Calculated properties

Ru2Mn6C [I4/mmm]
functional: r²SCAN
E_form: -0.17 eV/atom

magnesium tetraborate (210) surface [Cmcm]
functional: r2SCAN+rVV10
surface energy σ: 1.08 J m-2

Sn2NbTe6 [P2/m]
functional: r2SCAN+rVV10
calculated density: 6.40 g/cm3
energy relative to the most stable decomposition products: 102 meV per atom
cohesive energy: 3.43 eV/atom
DOS(EF): 0.40 per eV per atom

NiCuLa2O5 [C2/m]
functional: r2SCAN+U
E_form: -2.52 eV/atom

Cu7O3 [P4/mmm]
functional: r²SCAN
calculated density: 5.97 g/cm3
energy relative to the most stable decomposition products: 299 meV per atom
cohesive energy: 3.74 eV/atom
DOS(EF): 0.18 per eV per atom

ZrNb3Mn8 [Cm], (110) surface
functional: r²SCAN
surface energy σ: 2.22 J m-2

YCuO3 [P63cm]
functional: r²SCAN
calculated electronic band gap: 0.00 eV

Cs8CrO5(N3)3F [C2], (001) surface, no spin
functional: r²SCAN
surface energy σ: 0.16 J m-2